Relaxed structures from a DFT study of a neutral Sb atom on N's site in H-covered GaN(0001)

They can include metastable forms and reference structures, such as a clean host or a free molecule. Learned potentials proposed many of the starting structures, and made any amorphous part.

A slab (B3F9Ga60H18N59Sb), relaxed in r2SCAN+rVV10 with the first 45 atoms held:
150
Lattice="11.0051 0 0 -5.5026 9.5307 0 0 0 27.5" pbc="T T F"
F 0.544 0.077 6
F 2.546 1.078 6
F 7.915 2.021 6
F 6.047 3.254 6
F 8.049 4.255 6
F 2.412 5.198 6
F 0.545 6.431 6
F 2.546 7.432 6
F -3.091 8.375 6
B 1.834 0 6.457
B 7.337 3.177 6.457
B 1.834 6.354 6.457
H 7.337 0 6.987
H -0.917 1.588 6.987
H 4.586 1.588 6.987
H 1.834 3.177 6.987
H -0.917 4.765 6.987
H 4.585 4.765 6.987
H -3.668 6.354 6.987
H -0.917 7.942 6.987
H 4.585 7.942 6.987
N 1.834 0 7.997
N 7.337 0 7.997
N -0.917 1.588 7.997
N 4.586 1.588 7.997
N 1.834 3.177 7.997
N 7.337 3.177 7.997
N -0.917 4.765 7.997
N 4.585 4.765 7.997
N -3.668 6.354 7.997
N 1.834 6.354 7.997
N -0.917 7.942 7.997
N 4.585 7.942 7.997
Ga 3.668 0 8.635
Ga 9.171 0 8.635
Ga 0.917 1.588 8.635
Ga 6.42 1.588 8.635
Ga -1.834 3.177 8.635
Ga 3.668 3.177 8.635
Ga 0.917 4.765 8.635
Ga 6.42 4.765 8.635
Ga -1.834 6.354 8.635
Ga 3.668 6.354 8.635
Ga -4.585 7.942 8.635
Ga 0.917 7.942 8.635
N 3.675 0.001 10.584
N 9.172 0 10.567
N 0.912 1.594 10.576
N 6.416 1.583 10.584
N -1.826 3.177 10.575
N 3.669 3.176 10.576
N 0.913 4.761 10.575
N 6.417 4.772 10.576
N -1.835 6.353 10.567
N 3.674 6.355 10.575
N 0.914 7.947 10.576
N 6.416 7.935 10.575
Ga -0.918 1.59 11.232
Ga 4.586 1.587 11.236
Ga 1.826 3.178 11.227
Ga 7.341 3.182 11.21
Ga -0.916 4.764 11.232
Ga 4.588 4.773 11.227
Ga -3.669 6.355 11.232
Ga 1.835 6.353 11.216
Ga -0.914 7.937 11.227
Ga 4.586 7.941 11.232
Ga -3.675 9.529 11.21
Ga 1.837 9.525 11.227
N -0.917 1.587 13.168
N 4.585 1.59 13.205
N 1.824 3.18 13.167
N 7.345 3.185 13.158
N -0.918 4.767 13.166
N 4.587 4.776 13.167
N -3.668 6.353 13.168
N 1.834 6.355 13.159
N -0.915 7.93 13.167
N 4.585 7.943 13.166
N -3.68 9.527 13.158
N 1.844 9.523 13.167
Ga 0.913 1.587 13.826
Ga 6.463 1.59 13.778
Ga -1.824 3.179 13.828
Ga 3.647 3.213 13.783
Ga 0.91 4.777 13.828
Ga 6.423 4.768 13.826
Ga -1.839 6.343 13.832
Ga 3.662 6.365 13.828
Ga 0.92 7.936 13.826
Ga 6.413 7.934 13.828
Ga -1.857 9.494 13.778
Ga 3.68 9.529 13.832
N 9.178 0.001 15.761
N 0.919 1.588 15.759
N 6.444 1.589 15.761
N -1.828 3.176 15.758
N 3.657 3.197 15.765
N 0.915 4.772 15.758
N 6.419 4.764 15.759
N -1.838 6.349 15.761
N 3.664 6.359 15.758
N 0.916 7.943 15.759
N 6.418 7.937 15.758
N -1.847 9.51 15.762
Ga 4.586 1.588 16.003
Ga -0.918 1.589 16.449
Ga 1.799 3.184 16.429
Ga 7.36 3.203 16.429
Ga -0.917 4.765 16.447
Ga 4.597 4.799 16.428
Ga -3.668 6.355 16.449
Ga 1.834 6.353 16.45
Ga -0.906 7.909 16.429
Ga 4.586 7.942 16.447
Ga -3.703 9.524 16.429
Ga 1.857 9.504 16.429
N 1.819 3.189 18.349
N 7.354 3.184 18.349
N 4.583 4.784 18.349
N -0.919 7.925 18.349
N -3.683 9.52 18.349
N 1.851 9.524 18.349
N -0.895 1.589 18.359
N -0.917 4.765 18.361
N 7.326 6.336 18.359
N 1.823 6.373 18.359
N 4.585 7.942 18.362
Ga 6.606 1.589 19.018
Ga 3.575 3.339 19.017
Ga -1.927 9.37 19.017
Ga 9.223 0.001 19.104
Ga 0.915 1.589 19.106
Ga -1.782 3.176 19.104
Ga 0.892 4.811 19.105
Ga 6.421 4.767 19.106
Ga -1.861 6.309 19.104
Ga 3.642 6.398 19.105
Ga 0.918 7.941 19.106
Ga 6.394 7.897 19.105
Sb 4.585 1.589 20.624
H 9.129 0.032 20.651
H 0.994 1.589 20.653
H 9.127 3.144 20.651
H 0.965 4.744 20.652
H 6.381 4.699 20.653
H 3.662 6.299 20.651
H -1.838 6.407 20.651
H -4.537 7.963 20.652
H 0.879 8.009 20.653

A slab (B3F9Ga60H18N59Sb), relaxed in r2SCAN+rVV10 with the first 45 atoms held:
150
Lattice="11.0051 0 0 -5.5026 9.5307 0 0 0 27.5" pbc="T T F"
F 0.544 0.077 6
F 2.546 1.078 6
F 7.915 2.021 6
F 6.047 3.254 6
F 8.049 4.255 6
F 2.412 5.198 6
F 0.545 6.431 6
F 2.546 7.432 6
F -3.091 8.375 6
B 1.834 0 6.457
B 7.337 3.177 6.457
B 1.834 6.354 6.457
H 7.337 0 6.987
H -0.917 1.588 6.987
H 4.586 1.588 6.987
H 1.834 3.177 6.987
H -0.917 4.765 6.987
H 4.585 4.765 6.987
H -3.668 6.354 6.987
H -0.917 7.942 6.987
H 4.585 7.942 6.987
N 1.834 0 7.997
N 7.337 0 7.997
N -0.917 1.588 7.997
N 4.586 1.588 7.997
N 1.834 3.177 7.997
N 7.337 3.177 7.997
N -0.917 4.765 7.997
N 4.585 4.765 7.997
N -3.668 6.354 7.997
N 1.834 6.354 7.997
N -0.917 7.942 7.997
N 4.585 7.942 7.997
Ga 3.668 0 8.635
Ga 9.171 0 8.635
Ga 0.917 1.588 8.635
Ga 6.42 1.588 8.635
Ga -1.834 3.177 8.635
Ga 3.668 3.177 8.635
Ga 0.917 4.765 8.635
Ga 6.42 4.765 8.635
Ga -1.834 6.354 8.635
Ga 3.668 6.354 8.635
Ga -4.585 7.942 8.635
Ga 0.917 7.942 8.635
N 3.674 0.002 10.575
N 9.173 0 10.57
N 0.915 1.596 10.579
N 6.415 1.585 10.579
N -1.825 3.177 10.575
N 3.667 3.177 10.571
N 0.915 4.758 10.579
N 6.415 4.769 10.579
N -1.832 6.353 10.57
N 3.674 6.352 10.575
N 0.913 7.946 10.579
N 6.416 7.939 10.579
Ga 1.836 0.003 11.214
Ga 7.335 0 11.223
Ga -0.915 1.593 11.231
Ga 4.583 1.587 11.231
Ga 1.833 3.177 11.237
Ga 7.343 3.177 11.212
Ga -0.915 4.761 11.231
Ga 4.583 4.767 11.231
Ga 1.836 6.351 11.214
Ga 7.335 6.354 11.223
Ga -0.919 7.949 11.229
Ga 4.583 7.936 11.229
N 1.837 0.005 13.163
N 7.338 0 13.159
N -0.915 1.592 13.172
N 4.579 1.59 13.172
N 1.836 3.177 13.182
N 7.351 3.177 13.16
N -0.915 4.761 13.172
N 4.579 4.764 13.172
N 1.837 6.349 13.163
N -3.667 6.354 13.159
N 4.578 7.931 13.169
N -0.925 7.953 13.169
Ga 3.662 0.009 13.838
Ga 9.173 0 13.8
Ga 0.918 1.586 13.824
Ga 6.42 1.592 13.795
Ga -1.826 3.177 13.838
Ga 3.669 3.177 13.829
Ga 0.918 4.767 13.824
Ga 6.42 4.762 13.795
Ga 3.662 6.345 13.838
Ga -1.832 6.354 13.8
Ga -4.586 7.946 13.795
Ga 0.917 7.939 13.795
N 6.422 1.595 15.726
N 6.422 4.759 15.726
N -1.83 6.359 15.729
N 0.912 7.941 15.726
N 6.414 7.944 15.726
N 3.672 9.526 15.729
N 3.657 0.02 15.807
N 0.916 1.585 15.769
N -1.812 3.177 15.807
N 3.673 3.177 15.772
N 0.916 4.769 15.769
N 3.657 6.334 15.807
Ga 7.336 0 16.37
Ga 10.1 1.544 16.428
Ga 4.619 1.621 16.427
Ga 1.834 3.177 16.449
Ga 7.322 3.177 16.382
Ga 4.619 4.733 16.427
Ga -0.905 4.81 16.428
Ga -3.669 6.354 16.37
Ga 1.79 6.366 16.428
Ga -0.909 7.93 16.382
Ga 4.594 7.955 16.382
Ga -3.713 9.519 16.428
N 7.336 0 18.249
N -3.668 6.354 18.249
N 7.343 3.177 18.326
N -0.92 7.948 18.326
N 4.583 7.936 18.326
N 10 1.488 18.395
N 4.716 1.562 18.395
N 4.717 4.792 18.394
N -1.005 4.865 18.395
N 1.792 6.48 18.395
N -3.711 9.404 18.395
Ga 3.653 0.026 18.65
Ga -1.804 3.177 18.65
Ga 3.653 6.328 18.65
Sb 1.834 3.177 19.041
Ga 6.566 1.538 19.09
Ga 6.567 4.815 19.09
Ga -1.951 6.456 19.089
Ga 6.39 7.79 19.09
Ga 0.887 8.095 19.09
Ga 3.552 9.429 19.089
Ga 0.634 1.097 19.428
Ga 4.235 3.177 19.427
Ga 0.634 5.256 19.428
H 6.706 1.518 20.628
H 6.706 4.837 20.628
H -2.039 6.565 20.627
H 6.339 7.659 20.628
H 0.837 8.225 20.628
H 3.463 9.319 20.627
H 0.326 0.566 20.835
H 4.849 3.178 20.834
H 0.328 5.787 20.836

A slab (B3F9Ga60H18N59Sb), relaxed in r2SCAN+rVV10 with the first 45 atoms held:
150
Lattice="11.0051 0 0 -5.5026 9.5307 0 0 0 27.5" pbc="T T F"
F 0.544 0.077 6
F 2.546 1.078 6
F 7.915 2.021 6
F 6.047 3.254 6
F 8.049 4.255 6
F 2.412 5.198 6
F 0.545 6.431 6
F 2.546 7.432 6
F -3.091 8.375 6
B 1.834 0 6.457
B 7.337 3.177 6.457
B 1.834 6.354 6.457
H 7.337 0 6.987
H -0.917 1.588 6.987
H 4.586 1.588 6.987
H 1.834 3.177 6.987
H -0.917 4.765 6.987
H 4.585 4.765 6.987
H -3.668 6.354 6.987
H -0.917 7.942 6.987
H 4.585 7.942 6.987
N 1.834 0 7.997
N 7.337 0 7.997
N -0.917 1.588 7.997
N 4.586 1.588 7.997
N 1.834 3.177 7.997
N 7.337 3.177 7.997
N -0.917 4.765 7.997
N 4.585 4.765 7.997
N -3.668 6.354 7.997
N 1.834 6.354 7.997
N -0.917 7.942 7.997
N 4.585 7.942 7.997
Ga 3.668 0 8.635
Ga 9.171 0 8.635
Ga 0.917 1.588 8.635
Ga 6.42 1.588 8.635
Ga -1.834 3.177 8.635
Ga 3.668 3.177 8.635
Ga 0.917 4.765 8.635
Ga 6.42 4.765 8.635
Ga -1.834 6.354 8.635
Ga 3.668 6.354 8.635
Ga -4.585 7.942 8.635
Ga 0.917 7.942 8.635
N 9.172 0 10.579
N 0.899 1.575 10.57
N 6.44 1.58 10.569
N -1.829 3.177 10.588
N 3.668 3.177 10.579
N 0.899 4.779 10.57
N 6.44 4.774 10.569
N -1.833 6.354 10.579
N 3.665 6.376 10.568
N 0.914 7.944 10.589
N 6.417 7.94 10.589
N -1.838 9.509 10.568
Ga 1.835 0.002 11.239
Ga 4.61 1.544 11.172
Ga 1.784 3.177 11.172
Ga 7.338 3.177 11.236
Ga 4.609 4.81 11.172
Ga -3.665 6.362 11.243
Ga 1.835 6.352 11.239
Ga -0.913 7.938 11.25
Ga 4.59 7.947 11.25
Ga 1.837 9.522 11.243
Ga 10.08 1.59 11.25
Ga -0.925 4.764 11.25
N 4.62 1.527 13.089
N 1.764 3.177 13.088
N 4.62 4.827 13.089
N 1.845 0.019 13.205
N 10.075 1.593 13.198
N 7.322 3.177 13.2
N -0.93 4.761 13.198
N 1.845 6.335 13.205
N -3.665 6.369 13.186
N -0.91 7.937 13.197
N 4.592 7.947 13.197
N 1.837 9.516 13.186
Ga 3.671 3.177 13.442
Ga 6.416 1.57 13.842
Ga 6.416 4.784 13.842
Ga -1.838 6.356 13.837
Ga 3.664 9.529 13.837
Ga 3.683 0.001 13.865
Ga 0.908 1.605 13.856
Ga 9.155 3.177 13.864
Ga 0.908 4.749 13.856
Ga 3.683 6.353 13.865
Ga 0.926 7.928 13.852
Ga -4.576 7.956 13.852
N 6.525 1.506 15.794
N 0.804 1.553 15.816
Sb 3.635 3.177 15.827
N 9.136 3.177 15.835
N 0.804 4.801 15.816
N 6.525 4.848 15.794
N -1.843 6.361 15.774
N 3.69 6.464 15.839
N 0.936 7.912 15.802
N -4.566 7.973 15.802
N -1.813 9.42 15.839
N 3.659 9.524 15.774
Ga 7.271 3.177 16.448
Ga 1.826 0.032 16.468
Ga 10.01 1.546 16.457
Ga -0.995 4.808 16.457
Ga 1.826 6.322 16.468
Ga -3.615 6.424 16.496
Ga -0.879 7.851 16.458
Ga 4.624 8.034 16.458
Ga 1.888 9.461 16.496
Ga 4.81 1.286 16.63
Ga 4.81 5.068 16.63
Ga 1.427 3.177 16.702
N 1.799 0.013 18.441
N 10.062 1.567 18.431
N 7.273 3.177 18.411
N -0.943 4.786 18.431
N 1.799 6.341 18.441
N -3.674 6.37 18.414
N -0.911 7.896 18.418
N 4.591 7.989 18.417
N 1.829 9.515 18.414
N 4.626 1.521 18.586
N 1.717 3.177 18.593
N 4.626 4.832 18.586
Ga 9.132 3.177 18.699
Ga 3.641 6.408 18.802
Ga -1.862 9.477 18.802
Ga 9.128 -0.001 19.192
Ga 6.478 1.552 19.25
Ga 3.627 3.177 19.185
Ga -1.877 6.355 19.192
Ga 6.416 7.923 19.177
Ga 0.913 7.961 19.177
Ga 0.864 1.568 19.274
Ga 0.864 4.786 19.274
Ga 6.478 4.801 19.25
H 3.662 3.177 20.74
H -1.853 6.387 20.738
H 6.401 7.926 20.726
H 0.899 7.959 20.726
H 3.65 9.497 20.738
H 0.789 1.423 20.811
H 6.626 1.605 20.787
H 6.627 4.748 20.787
H 0.789 4.93 20.811

A slab (B3F9Ga60H18N59Sb), relaxed in r2SCAN+rVV10 with the first 45 atoms held:
150
Lattice="11.0051 0 0 -5.5026 9.5307 0 0 0 27.5" pbc="T T F"
F 0.544 0.077 6
F 2.546 1.078 6
F 7.915 2.021 6
F 6.047 3.254 6
F 8.049 4.255 6
F 2.412 5.198 6
F 0.545 6.431 6
F 2.546 7.432 6
F -3.091 8.375 6
B 1.834 0 6.457
B 7.337 3.177 6.457
B 1.834 6.354 6.457
H 7.337 0 6.987
H -0.917 1.588 6.987
H 4.586 1.588 6.987
H 1.834 3.177 6.987
H -0.917 4.765 6.987
H 4.585 4.765 6.987
H -3.668 6.354 6.987
H -0.917 7.942 6.987
H 4.585 7.942 6.987
N 1.834 0 7.997
N 7.337 0 7.997
N -0.917 1.588 7.997
N 4.586 1.588 7.997
N 1.834 3.177 7.997
N 7.337 3.177 7.997
N -0.917 4.765 7.997
N 4.585 4.765 7.997
N -3.668 6.354 7.997
N 1.834 6.354 7.997
N -0.917 7.942 7.997
N 4.585 7.942 7.997
Ga 3.668 0 8.635
Ga 9.171 0 8.635
Ga 0.917 1.588 8.635
Ga 6.42 1.588 8.635
Ga -1.834 3.177 8.635
Ga 3.668 3.177 8.635
Ga 0.917 4.765 8.635
Ga 6.42 4.765 8.635
Ga -1.834 6.354 8.635
Ga 3.668 6.354 8.635
Ga -4.585 7.942 8.635
Ga 0.917 7.942 8.635
N 3.675 0 10.591
N 9.169 0 10.581
N 0.899 1.614 10.568
N 6.441 1.586 10.568
N -1.828 3.177 10.586
N 3.659 3.2 10.56
N 0.915 4.758 10.589
N 6.417 4.772 10.589
N -1.843 6.331 10.56
N 3.675 6.354 10.586
N 0.938 7.945 10.568
N 6.401 7.917 10.568
Ga 1.781 0 11.151
Ga 4.613 1.634 11.169
Ga 7.342 3.184 11.234
Ga 1.84 6.347 11.234
Ga -0.89 7.897 11.169
Ga 7.334 0 11.252
Ga 10.08 1.591 11.25
Ga 1.833 3.175 11.252
Ga -0.913 4.756 11.25
Ga 4.589 4.775 11.25
Ga -3.669 6.355 11.252
Ga 4.578 7.94 11.25
N 1.762 0 13.077
N 4.619 1.651 13.087
N -0.884 7.88 13.087
N 7.315 0 13.205
N 10.077 1.585 13.196
N 1.846 3.157 13.205
N 7.339 3.187 13.188
N -0.911 4.759 13.197
N 4.592 4.772 13.197
N 1.837 6.344 13.188
N -3.656 6.373 13.205
N 4.574 7.946 13.196
Ga 3.665 0 13.395
Ga 9.169 3.177 13.845
Ga 0.927 4.75 13.849
Ga 6.43 4.781 13.849
Ga 3.666 6.354 13.845
Ga 9.151 0 13.854
Ga 0.91 1.574 13.858
Ga 6.412 1.603 13.858
Ga 3.683 3.177 13.862
Ga -1.82 6.354 13.863
Ga 0.91 7.928 13.858
Ga -4.593 7.957 13.858
Sb 3.668 0 15.793
N 9.126 0 15.799
N 0.813 1.628 15.812
N 6.506 1.659 15.811
N -1.835 3.177 15.801
N 3.685 3.287 15.814
N 0.939 4.727 15.796
N 6.442 4.804 15.796
N -1.817 6.244 15.814
N 3.668 6.354 15.801
N 1.003 7.872 15.811
N 6.316 7.903 15.812
Ga 7.301 0 16.511
Ga 10.015 1.58 16.451
Ga 1.851 3.147 16.512
Ga 7.365 3.244 16.452
Ga -0.873 4.706 16.451
Ga 4.629 4.824 16.451
Ga 1.862 6.287 16.452
Ga -3.652 6.384 16.512
Ga 4.513 7.951 16.451
Ga 1.43 0 16.665
Ga 4.787 1.938 16.665
Ga -0.715 7.593 16.665
N 7.315 0 18.431
N 10.082 1.567 18.418
N 1.843 3.159 18.431
N 7.32 3.193 18.418
N -0.896 4.771 18.418
N 4.606 4.76 18.418
N 1.818 6.338 18.418
N -3.659 6.372 18.431
N 4.579 7.963 18.418
N 1.733 0 18.594
Ga 3.667 0 18.61
N 4.635 1.675 18.593
N -0.868 7.856 18.593
Ga -1.835 3.177 18.73
Ga 3.668 6.354 18.73
Ga 9.135 0 19.176
Ga 0.934 4.735 19.176
Ga 6.436 4.796 19.176
Ga 0.89 1.646 19.259
Ga 6.482 1.582 19.259
Ga 3.631 3.229 19.258
Ga -1.872 6.302 19.258
Ga 0.979 7.948 19.259
Ga 6.393 7.884 19.259
H 9.189 0 20.721
H 6.41 4.749 20.722
H 0.907 4.781 20.722
H 6.624 1.618 20.798
H 0.787 1.752 20.798
H 3.591 3.37 20.797
H -1.911 6.161 20.797
H 6.29 7.779 20.798
H 1.122 7.912 20.798

A slab (B3F9Ga60H18N59Sb), relaxed in r2SCAN+rVV10 with the first 45 atoms held:
150
Lattice="11.0051 0 0 -5.5026 9.5307 0 0 0 27.5" pbc="T T F"
F 0.544 0.077 6
F 2.546 1.078 6
F 7.915 2.021 6
F 6.047 3.254 6
F 8.049 4.255 6
F 2.412 5.198 6
F 0.545 6.431 6
F 2.546 7.432 6
F -3.091 8.375 6
B 1.834 0 6.457
B 7.337 3.177 6.457
B 1.834 6.354 6.457
H 7.337 0 6.987
H -0.917 1.588 6.987
H 4.586 1.588 6.987
H 1.834 3.177 6.987
H -0.917 4.765 6.987
H 4.585 4.765 6.987
H -3.668 6.354 6.987
H -0.917 7.942 6.987
H 4.585 7.942 6.987
N 1.834 0 7.997
N 7.337 0 7.997
N -0.917 1.588 7.997
N 4.586 1.588 7.997
N 1.834 3.177 7.997
N 7.337 3.177 7.997
N -0.917 4.765 7.997
N 4.585 4.765 7.997
N -3.668 6.354 7.997
N 1.834 6.354 7.997
N -0.917 7.942 7.997
N 4.585 7.942 7.997
Ga 3.668 0 8.635
Ga 9.171 0 8.635
Ga 0.917 1.588 8.635
Ga 6.42 1.588 8.635
Ga -1.834 3.177 8.635
Ga 3.668 3.177 8.635
Ga 0.917 4.765 8.635
Ga 6.42 4.765 8.635
Ga -1.834 6.354 8.635
Ga 3.668 6.354 8.635
Ga -4.585 7.942 8.635
Ga 0.917 7.942 8.635
N 6.479 1.581 10.533
N 3.639 3.23 10.525
N -1.858 9.473 10.531
N 9.184 0.003 10.583
N 0.931 1.591 10.607
N -1.815 3.172 10.59
N 0.912 4.771 10.592
N 6.409 4.755 10.606
N -1.842 6.344 10.584
N 3.667 6.361 10.591
N 6.415 7.924 10.592
N 0.906 7.959 10.607
Ga 4.586 1.584 10.92
Ga -0.916 4.762 11.248
Ga 1.83 6.364 11.248
Ga 4.587 7.939 11.248
Ga 7.352 0.001 11.267
Ga -0.903 1.59 11.265
Ga 1.828 3.191 11.267
Ga 7.355 3.173 11.254
Ga 4.576 4.779 11.271
Ga 7.33 6.341 11.261
Ga -0.927 7.931 11.273
Ga -3.671 9.513 11.257
N -0.885 1.589 13.224
N 7.459 3.227 13.221
N 1.732 3.255 13.222
N -0.919 4.764 13.197
N 4.569 4.894 13.229
N 7.322 6.323 13.218
N 1.821 6.382 13.216
N -0.936 7.816 13.233
N 4.585 7.941 13.197
N -3.766 9.451 13.225
N 1.956 9.479 13.221
Sb 4.581 1.584 13.276
Ga 0.952 1.589 13.883
Ga -1.747 3.192 13.894
Ga 6.407 4.738 13.884
Ga 0.862 4.833 13.879
Ga -1.867 6.269 13.884
Ga 3.638 6.437 13.894
Ga 6.365 7.871 13.88
Ga 0.905 7.97 13.883
Ga 3.756 9.515 13.883
Ga 6.824 1.587 14.03
Ga 3.464 3.526 14.036
Ga -2.036 9.182 14.062
N 9.186 0 15.834
N 0.931 1.596 15.837
N 0.911 4.778 15.832
N 6.419 4.762 15.839
N -1.845 6.336 15.836
N 6.412 7.923 15.833
N 0.919 7.956 15.837
N 6.513 1.587 15.941
N -1.815 3.182 15.866
N 3.622 3.256 15.945
N 3.664 6.372 15.866
N -1.875 9.457 16
Ga 4.606 1.621 16.428
Ga -0.897 1.569 16.491
Ga 7.339 3.208 16.54
Ga -0.9 4.788 16.504
Ga 4.614 4.782 16.541
Ga 1.809 6.36 16.491
Ga 7.336 6.35 16.538
Ga -0.884 7.869 16.539
Ga 4.599 7.967 16.504
Ga -3.747 9.521 16.54
Ga 1.797 3.19 16.581
Ga 1.865 9.505 16.581
N 4.601 1.613 18.402
N 1.791 0.002 18.49
N -0.905 1.568 18.454
N 1.814 3.177 18.486
N 7.326 3.195 18.494
N -0.9 4.788 18.462
N 4.608 4.765 18.495
N -3.665 6.358 18.452
N 1.812 6.353 18.454
N -0.891 7.905 18.49
N 4.599 7.967 18.461
N 1.845 9.513 18.485
Ga 3.669 0 18.676
Ga -1.822 3.178 18.76
Ga 3.665 6.364 18.76
Ga 9.156 0.003 19.23
Ga 0.918 1.61 19.247
Ga 6.421 1.565 19.195
Ga 3.649 3.166 19.194
Ga 0.929 4.753 19.231
Ga 6.443 4.803 19.249
Ga -1.861 6.349 19.23
Ga 6.431 7.915 19.231
Ga 0.937 7.953 19.246
H 6.371 1.584 20.743
H 3.691 3.132 20.742
H 9.21 0.011 20.775
H 0.872 1.592 20.792
H 0.909 4.805 20.776
H 6.438 4.794 20.794
H -1.853 6.32 20.776
H 0.945 7.905 20.792
H 6.401 7.908 20.777

A slab (B3F9Ga60H18N59Sb), relaxed in r2SCAN+rVV10 with the first 45 atoms held:
150
Lattice="11.0051 0 0 -5.5026 9.5307 0 0 0 27.5" pbc="T T F"
F 0.544 0.077 6
F 2.546 1.078 6
F 7.915 2.021 6
F 6.047 3.254 6
F 8.049 4.255 6
F 2.412 5.198 6
F 0.545 6.431 6
F 2.546 7.432 6
F -3.091 8.375 6
B 1.834 0 6.457
B 7.337 3.177 6.457
B 1.834 6.354 6.457
H 7.337 0 6.987
H -0.917 1.588 6.987
H 4.586 1.588 6.987
H 1.834 3.177 6.987
H -0.917 4.765 6.987
H 4.585 4.765 6.987
H -3.668 6.354 6.987
H -0.917 7.942 6.987
H 4.585 7.942 6.987
N 1.834 0 7.997
N 7.337 0 7.997
N -0.917 1.588 7.997
N 4.586 1.588 7.997
N 1.834 3.177 7.997
N 7.337 3.177 7.997
N -0.917 4.765 7.997
N 4.585 4.765 7.997
N -3.668 6.354 7.997
N 1.834 6.354 7.997
N -0.917 7.942 7.997
N 4.585 7.942 7.997
Ga 3.668 0 8.635
Ga 9.171 0 8.635
Ga 0.917 1.588 8.635
Ga 6.42 1.588 8.635
Ga -1.834 3.177 8.635
Ga 3.668 3.177 8.635
Ga 0.917 4.765 8.635
Ga 6.42 4.765 8.635
Ga -1.834 6.354 8.635
Ga 3.668 6.354 8.635
Ga -4.585 7.942 8.635
Ga 0.917 7.942 8.635
N 0.878 1.539 10.532
N 3.731 3.177 10.525
N 0.879 4.814 10.532
N 3.665 0.014 10.606
N 6.426 1.587 10.592
N -1.814 3.177 10.606
N 6.426 4.766 10.592
N 3.665 6.34 10.606
N -1.837 6.366 10.584
N 6.405 7.929 10.592
N 0.902 7.955 10.592
N 3.665 9.518 10.584
Ga 1.831 3.177 10.917
Ga 7.334 0 11.244
Ga 7.349 3.177 11.249
Ga 7.334 6.354 11.244
Ga 4.6 1.589 11.271
Ga 10.081 1.576 11.27
Ga -0.924 4.778 11.27
Ga 4.6 4.764 11.271
Ga 1.823 6.366 11.254
Ga 4.578 7.929 11.265
Ga -0.925 7.956 11.265
Ga -3.68 9.519 11.254
N 7.337 0 13.189
N 4.702 1.536 13.23
N 9.981 1.512 13.229
N 7.372 3.177 13.218
N -1.023 4.842 13.229
N 4.702 4.818 13.23
N -3.668 6.354 13.189
N 1.82 6.483 13.221
N 4.566 7.912 13.226
N -0.937 7.972 13.226
N -3.683 9.402 13.221
Sb 1.836 3.177 13.271
Ga 3.65 0.028 13.898
Ga 6.509 1.572 13.879
Ga -1.805 3.177 13.898
Ga 6.509 4.782 13.879
Ga 3.65 6.326 13.898
Ga -1.895 6.422 13.884
Ga 6.391 7.857 13.879
Ga 0.888 8.027 13.879
Ga 3.607 9.463 13.884
Ga 0.718 1.241 14.031
Ga 4.069 3.177 14.038
Ga 0.718 5.112 14.031
N 6.441 1.581 15.832
N 6.442 4.773 15.832
N -1.853 6.369 15.835
N 6.415 7.919 15.832
N 0.912 7.965 15.832
N 3.65 9.515 15.835
N 3.661 0.01 15.873
N 0.874 1.514 15.946
N -1.823 3.177 15.873
N 3.753 3.177 15.95
N 0.874 4.839 15.946
N 3.661 6.344 15.873
Ga 7.336 0 16.545
Ga 10.059 1.55 16.541
Ga 4.633 1.583 16.542
Ga 1.833 3.177 16.484
Ga 7.317 3.177 16.487
Ga -0.946 4.804 16.541
Ga 4.633 4.771 16.542
Ga -3.669 6.354 16.545
Ga 1.814 6.397 16.542
Ga -0.908 7.926 16.487
Ga 4.595 7.959 16.487
Ga -3.689 9.487 16.542
N 1.833 3.177 18.412
N 7.304 3.177 18.448
N -0.902 7.915 18.447
N 4.601 7.97 18.447
N 7.336 0 18.458
N 4.608 1.59 18.496
N 10.077 1.568 18.496
N -0.928 4.786 18.495
N 4.608 4.764 18.496
N -3.669 6.354 18.457
N 1.821 6.373 18.496
N -3.682 9.512 18.496
Ga 9.154 3.177 18.774
Ga 3.676 6.368 18.775
Ga -1.827 9.517 18.775
Ga 0.933 1.617 19.2
Ga 6.444 1.568 19.23
Ga 3.635 3.177 19.2
Ga 0.933 4.737 19.2
Ga 6.444 4.786 19.23
Ga -1.865 6.365 19.229
Ga 6.424 7.91 19.229
Ga 0.921 7.974 19.229
Ga 3.637 9.519 19.229
H 0.931 1.614 20.749
H 3.638 3.177 20.748
H 0.931 4.739 20.749
H 6.472 1.607 20.776
H 6.473 4.746 20.776
H -1.845 6.41 20.775
H 6.376 7.906 20.776
H 0.872 7.979 20.775
H 3.658 9.475 20.775
